Computed values

Formula & Symmetry & System & Method & Result & experiment \\
\hline
orthorhombic Pt$_5$Cu & Amm2, No. 38 & - & GGA-PBEsol & cell parameter a 4.551 Å; unit-cell parameter b 8.166 Å; unit-cell parameter c 4.711 Å; calculated density 19.71 g/cm³; mean nearest-neighbour (NN) spacing 2.719 Å; mean bond length at the Cu site for 12-fold coordination 2.743 Å & - \\
Cd3Zn3SeTe5 & P3m1 & at 2 GPa & HSE & cell parameter a 4.362 Å; unit-cell parameter c 21.74 Å; calculated density 5.797 g/cm³; mean nearest-neighbour (NN) spacing 2.652 Å; minimum distance from Se to its nearest neighbors 2.451 Å; longest Se bond length in the first coordination shell 2.598 Å & - \\
wurtzite MgTe & - & - & r²SCAN & cell parameter a 4.573 Å; unit-cell parameter c 7.451 Å; calculated density 3.739 g/cm³; mean nearest-neighbour (NN) spacing 2.797 Å; mean bond length at the Te site for 4-fold coordination 2.798 Å & a = 4.53, c = 7.35 Å (wurtzite), density 3.85 g/cm³ (wurtzite) \\
trigonal Mg$_2$Al$_2$Se$_3$Te$_2$ & P-3m1, No. 164 & - & HSE06+D3 & cell parameter a 4.027 Å; unit-cell parameter c 16.63 Å; calculated density 4.227 g/cm³; mean nearest-neighbour (NN) spacing 2.513 Å & - \\